DFT results

Crystal, Space group, System, Theory, Remark, Result
Na3 O8 Sc1 V2, Pnnm, -, DFT (r2SCAN), -, average volume per atom 13 Å³ per atom
Ge7 Ti10, P-31m, -, DFT (r2SCAN), -, magnetic moment 0.0 μB/atom
Br6 Cs3 Sc1, R-3c, -, r²SCAN+rVV10, -, formation energy -2.1 eV per atom
C10 Mo13, Pmm2, spin-restricted, DFT (r2SCAN), -, average volume per atom 11 Å³ per atom
F12 Mn1 V2, P21, -, r²SCAN+U+rVV10, -, interlayer sliding barrier 0.93 meV Å⁻²; barrier height for layer gliding (at the higher-barrier gap where there are two) 0.93 meV Å⁻²
Ba1 I2, P-3m1, -, optB86b-vdW, -, magnetic moment 0.0 μB/atom
S1 Sc3 Te1, P21/m, (10-2)-oriented surface, DFT (r2SCAN), -, workfunction 3.1 eV
Li6 O6 W1, R-3, -, DFT-PBEsol, -, magnetic moment 0.0 μB/atom
Bi2 Mg5 Te2, I-42d, (112)-oriented surface, r²SCAN+rVV10, may be polar, surface energy γ 0.7 J/m²
Pt4 Si1, Cmmm, -, DFT (r2SCAN), -, density 17.39 g/cm³; E_compound − E_competing phases 13 meV per atom; atomisation energy per atom 5.93 eV per atom; N(EF) 0.45 per eV per atom
Ag3 Cs6 Sb1 Ta2 Te12, Cc, -, r²SCAN+rVV10, -, bulk elastic modulus 12 GPa
Cs9K3Mn2W4O24, P-1, -, r²SCAN+U, -, formation energy -2.1 eV per atom